Calculated properties

c-elemental silicon, Ru interstitial (Ru_i), charge +1, spin 1/2, about D2d symmetry, nucleus: Si with 4 Si at 2.35 Å, 5.95 Å from the atom with the most spin, mean of 4 alike | HSE06 (remark: the isotropic part lacks core polarization) | isotropic ²⁹Si hyperfine coupling a: -4.35 MHz | axial ²⁹Si hyperfine coupling b (A∥ = a + 2b): -0.68 MHz